## low-density a-InGaZnO4 model with ρ = 5.24 g·cm⁻³, Ga atom (bonded to 4 O; 3.24 Å from the defect) at interstitial H (charge +1; as a hydroxyl; nearest metals Zn at 2.4 Å, In at 2.6 Å, In at 2.9 Å, In at 3.1 Å and Ga at 3.2 Å)
LAK on r²SCAN geometries results
remark: such values missed their lab check; a learned potential made the glass
⁷¹Ga QCC (C_Q): -25.3 MHz

## amorphous In-Ga-Zn oxide (In:Ga:Zn = 2:2:1), Ga atom (bonded to 4 O at 1.80 to 1.89 Å) (the higher in coupling of 2 such), defect-free, quenched sample 2
LAK on r²SCAN geometries results
remark: such values missed their lab check; a learned potential made the glass
⁷¹Ga QCC (C_Q): -19.5 MHz